Simulation summary

PET-OMat-S (machine-learned potential) run on Co4WNb5 (P4/mmm), -0.75% uniaxial strain along [001] (remark: doubtful: it relaxed to a cell whose proportions differ from the given one's by over 8%) finished: volume = 15.3 Å³/atom
vdW-DF-cx run on Cu5La (F-43m) finished: volume = 15.0 Å³/atom
GGA-PBEsol run on GaInPSb (Pmmm) finished: density of states within about 0.2 eV of the Fermi level = 0.484 states/eV per atom, mean Fermi velocity = 8.258 10⁵ m/s
SevenNet-0+D3(BJ) (machine-learned potential) run on PdS2Br6 (P-1) finished: bulk modulus = 11 GPa